amorphous ternary oxide containing gallium and zinc in a mole ratio of 5 to 1, Ga atom (with a share of the trapped electrons; neighbours O at 1.86, 1.97 and 1.98 Å; nearest metal Ga at 2.51 Å; 1.26 Å from the defect) at an O vacancy (charge 0; the missing O was bonded to 3 Ga; nearest metals Ga at 1.3 Å, Ga at 1.4 Å, Ga at 3.0 Å, Ga at 3.2 Å and Ga at 3.5 Å) / HSE06 ΔSCF on r2SCAN geometries (remark: not checked against measurements; a learned potential made the glass; includes a lasting rearrangement of the glass) / core-level Ga 2p binding-energy shift (relative to its element's mean in the defect-free film) -0.19 eV
Al₂O₃ layer on the (0001) surface of Al₀.₂₅Ga₀.₇₅N, Ga atom (bonded to 1 H at 1.66 Å, 3 N at 1.97 to 2.04 Å and 1 O at 2.01 Å; bonded to the added H; 0.8 Å into the Al0.25Ga0.75N from the interface at the Ga face (0001) of Al0.25Ga0.75N) at interstitial H (charge -1; 0.3 Å into the amorphous Al2O3 from the interface at the Ga face (0001) of Al0.25Ga0.75N) in a stack / PBEsol ΔSCF on HSE06 geometries (remark: atoms' shifts narrowly missed their lab check; one small model of the interface; the glass has partly ordered) / core-level Ga 2p binding-energy shift (relative to the same atom without the defect) -0.79 eV / initial-state part of the Ga 2p shift (relative to the same atom without the defect) -0.73 eV / final-state (screening) part of the Ga 2p shift (relative to the same atom without the defect) -0.06 eV